compound & space group & case & method & remark & result \\
\hline
β-Si$_{3}$N$_{4}$(0001) slab with coverages of 6.0 nm⁻² for Si-H and 6.0 nm⁻² for NH & - & reaction Si-H* + HfCl4 → Si-Cl* + HfHCl3, lateral cell area 1.50 nm², under 10 Pa of gas & transition-state theory on optB88-vdW//r2SCAN+rVV10 & r2SCAN+rVV10 missed its lab check on sticking probabilities & log10 of the net rate per site in s⁻¹, ignoring competing reactions (150 °C) -12.9; log10 of the net rate per site in s⁻¹, ignoring competing reactions (250 °C) -10.7; log10 of the net rate per site in s⁻¹, ignoring competing reactions (350 °C) -9.1; log10 of the net rate per site in s⁻¹, ignoring competing reactions (450 °C) -8.0 \\
zinc blende boron phosphide & F$\bar{4}$3m & Na$_{B}$ defect & DD-RSH-CAM & - & distance from the Na atom to its nearest neighbour, P (charge +2) 2.34 Å; displacement of the Na atom from the lattice site (charge +2) 0.75 Å; distance from the Na atom to its nearest neighbour, P (charge +1) 2.31 Å; displacement of the Na atom from the lattice site (charge +1) 0.71 Å; distance from the Na atom to its nearest neighbour, P (charge 0) 2.31 Å; displacement of the Na atom from the lattice site (charge 0) 0.75 Å \\